Q: What does r²SCAN give for Ru₂ZnGa₂ (space group P4/mbm, No. 127)?
A: The field gradient Vzz (Ru) is 1.93 ×10²¹ V/m², the field gradient's asymmetry (Ru) is 0.05, the quadrupole coupling size (Ru) is 21.5 MHz, the highest NQR line (Ru) is 6.45 MHz, the field gradient Vzz (Zn) is 10.9 ×10²¹ V/m² and the field gradient's asymmetry (Zn) is 0.00.

Task: estimate the r2SCAN+rVV10 result for KAgZrTeSeS (space group P2₁/m, No. 11).
Answer: field gradient Vzz (Se) 13.5 ×10²¹ V/m², field gradient's asymmetry (Se) 0.47, field gradient Vzz (S) -1.73 ×10²¹ V/m², field gradient's asymmetry (S) 0.05, quadrupole coupling size (S) 2.91 MHz and highest NQR line (S) 1.45 MHz

Q: What does r²SCAN give for TiMo₇ (space group R3̄m, No. 166)?
A: The field gradient Vzz (Ti) is 0.92 ×10²¹ V/m², the field gradient's asymmetry (Ti) is 0.00, the quadrupole coupling size (Ti) is 5.52 MHz and the highest NQR line (Ti) is 1.18 MHz.

Task: estimate the r2SCAN+rVV10 result for CrAsTe₄ (space group P2/m, No. 10).
Answer: field gradient Vzz (Cr) -1.84 ×10²¹ V/m², field gradient's asymmetry (Cr) 0.11, quadrupole coupling size (Cr) 6.67 MHz, highest NQR line (Cr) 3.34 MHz, field gradient Vzz (As) 2.71 ×10²¹ V/m² and field gradient's asymmetry (As) 0.24

Q: What does r²SCAN give for Nb₂MnRu (space group P4/mmm, No. 123)?
A: The field gradient Vzz (Nb) is -0.31 ×10²¹ V/m², the field gradient's asymmetry (Nb) is 0.00, the quadrupole coupling size (Nb) is 2.43 MHz, the highest NQR line (Nb) is 0.405 MHz, the field gradient Vzz (Mn) is 0.63 ×10²¹ V/m² and the field gradient's asymmetry (Mn) is 0.00.

Q: What does r2SCAN+U give for Ba₃PbFe₂O₉ (space group P3̄m1, No. 164)?
A: The field gradient Vzz (Pb) is -2.64 ×10²¹ V/m², the field gradient's asymmetry (Pb) is 0.00, the field gradient Vzz (Fe) is 0.29 ×10²¹ V/m² and the field gradient's asymmetry (Fe) is 0.00.

Task: estimate the r²SCAN result for MgPdTi₆S₁₂ (space group C2/m, No. 12).
Answer: field gradient Vzz (Mg) -0.65 ×10²¹ V/m², field gradient's asymmetry (Mg) 0.21, quadrupole coupling size (Mg) 3.11 MHz and highest NQR line (Mg) 0.924 MHz

Q: What does r²SCAN give for Zr₆B₂CS₃ (space group C2/m, No. 12)?
A: The field gradient Vzz (B) is 0.08 ×10²¹ V/m², the field gradient's asymmetry (B) is 0.09, the quadrupole coupling size (B) is 0.078 MHz, the highest NQR line (B) is 0.039 MHz, the field gradient Vzz (C) is 0.35 ×10²¹ V/m² and the field gradient's asymmetry (C) is 0.25.

Task: estimate the r²SCAN result for TiCoSi (space group P6̄2m, No. 189).
Answer: field gradient Vzz (Ti) -1.17 ×10²¹ V/m², field gradient's asymmetry (Ti) 0.07, quadrupole coupling size (Ti) 6.98 MHz, highest NQR line (Ti) 1.49 MHz, field gradient Vzz (Co) 0.16 ×10²¹ V/m² and field gradient's asymmetry (Co) 0.16

Task: estimate the r²SCAN result for PbZn₄SiTeO₁₀ (space group Pnma, No. 62).
Answer: field gradient Vzz (Pb) -14.4 ×10²¹ V/m², field gradient's asymmetry (Pb) 0.27, field gradient Vzz (Si) -0.70 ×10²¹ V/m², field gradient's asymmetry (Si) 0.06, field gradient Vzz (Te) 6.62 ×10²¹ V/m² and field gradient's asymmetry (Te) 0.77

Q: What does r²SCAN give for Cs5IO6 (space group C2/m)?
A: The field gradient Vzz (I) is 1.08 ×10²¹ V/m², the field gradient's asymmetry (I) is 0.28, the quadrupole coupling size (I) is 17.9 MHz and the highest NQR line (I) is 5.29 MHz.

Q: What does r2SCAN+rVV10 give for ordered Ba₀.₅Ca₀.₅S (space group P6₃/mmc, No. 194)?
A: The field gradient Vzz (Ba) is -12.0 ×10²¹ V/m², the field gradient's asymmetry (Ba) is 0.00, the quadrupole coupling size (Ba) is 68.3 MHz, the highest NQR line (Ba) is 34.1 MHz, the field gradient Vzz (Ca) is 0.57 ×10²¹ V/m² and the field gradient's asymmetry (Ca) is 0.00.

Task: estimate the r2SCAN+rVV10 result for Sn₂SbTe (space group R3̄m, No. 166).
Answer: field gradient Vzz (Sn) 1.45 ×10²¹ V/m², field gradient's asymmetry (Sn) 0.00, field gradient Vzz (Sb) 2.16 ×10²¹ V/m², field gradient's asymmetry (Sb) 0.00, quadrupole coupling size (Sb) 28.3 MHz and highest NQR line (Sb) 8.49 MHz

Q: What does r²SCAN give for Ba₃Pd₂Au₃ (space group Cmcm, No. 63)?
A: The field gradient Vzz (Pd) is 9.34 ×10²¹ V/m², the field gradient's asymmetry (Pd) is 0.35, the quadrupole coupling size (Pd) is 149 MHz and the highest NQR line (Pd) is 43.7 MHz.

Q: What does r²SCAN give for YZnGa₂ (space group Cmcm, No. 63)?
A: The field gradient Vzz (Y) is 3.50 ×10²¹ V/m², the field gradient's asymmetry (Y) is 0.45, the field gradient Vzz (Zn) is -1.36 ×10²¹ V/m², the field gradient's asymmetry (Zn) is 0.63, the quadrupole coupling size (Zn) is 4.02 MHz and the highest NQR line (Zn) is 1.13 MHz.

Q: What does r²SCAN give for KH₂AsO₄ (space group I4̄2d, No. 122)?
A: The field gradient Vzz (O) is 12.5 ×10²¹ V/m², the field gradient's asymmetry (O) is 0.51, the quadrupole coupling size (O) is 7.74 MHz and the highest NQR line (O) is 2.22 MHz.

Q: What does r²SCAN give for Y5RuPd2 (space group Pbam)?
A: The field gradient Vzz (Ru) is -11.5 ×10²¹ V/m², the field gradient's asymmetry (Ru) is 0.02, the quadrupole coupling size (Ru) is 128 MHz, the highest NQR line (Ru) is 38.5 MHz, the field gradient Vzz (Pd) is -2.86 ×10²¹ V/m² and the field gradient's asymmetry (Pd) is 0.33.

Task: estimate the r²SCAN result for ordered SrGa₂.₅Al₁.₅ (space group Ibam, No. 72).
Answer: field gradient Vzz (Sr) 1.56 ×10²¹ V/m², field gradient's asymmetry (Sr) 0.05, quadrupole coupling size (Sr) 11.5 MHz and highest NQR line (Sr) 1.91 MHz

Q: What does r²SCAN give for Fe2Pd8In (space group C2/m)?
A: The field gradient Vzz (Fe) is -1.49 ×10²¹ V/m², the field gradient's asymmetry (Fe) is 0.47, the field gradient Vzz (In) is -5.09 ×10²¹ V/m², the field gradient's asymmetry (In) is 0.26, the quadrupole coupling size (In) is 95.0 MHz and the highest NQR line (In) is 15.7 MHz.

Task: estimate the r2SCAN+rVV10 result for AcI₂Br (space group Cmcm, No. 63).
Answer: field gradient Vzz (Br) -11.7 ×10²¹ V/m², field gradient's asymmetry (Br) 0.07, quadrupole coupling size (Br) 87.3 MHz and highest NQR line (Br) 43.7 MHz

Q: What does r2SCAN+rVV10 give for YScSb (space group I4/mmm, No. 139)?
A: The field gradient Vzz (Y) is -3.57 ×10²¹ V/m², the field gradient's asymmetry (Y) is 0.00, the field gradient Vzz (Sc) is -2.28 ×10²¹ V/m², the field gradient's asymmetry (Sc) is 0.09, the quadrupole coupling size (Sc) is 12.1 MHz and the highest NQR line (Sc) is 2.59 MHz.

Q: What does r²SCAN give for MgZr₂Ge₂ (space group P4/mbm, No. 127)?
A: The field gradient Vzz (Mg) is -0.13 ×10²¹ V/m², the field gradient's asymmetry (Mg) is 0.00, the quadrupole coupling size (Mg) is 0.624 MHz, the highest NQR line (Mg) is 0.187 MHz, the field gradient Vzz (Zr) is 7.10 ×10²¹ V/m² and the field gradient's asymmetry (Zr) is 0.81.

Q: What does r²SCAN give for Zn₂Ti₃O₈ (space group P6₃mc, No. 186)?
A: The field gradient Vzz (Ti) is 4.12 ×10²¹ V/m², the field gradient's asymmetry (Ti) is 0.23, the quadrupole coupling size (Ti) is 24.6 MHz and the highest NQR line (Ti) is 5.25 MHz.

Task: estimate the r2SCAN+U result for Sr₂PuVO₆ (space group P2₁/c, No. 14).
Answer: field gradient Vzz (Sr) -4.64 ×10²¹ V/m², field gradient's asymmetry (Sr) 0.31, quadrupole coupling size (Sr) 34.2 MHz, highest NQR line (Sr) 5.66 MHz, field gradient Vzz (V) 4.99 ×10²¹ V/m² and field gradient's asymmetry (V) 0.10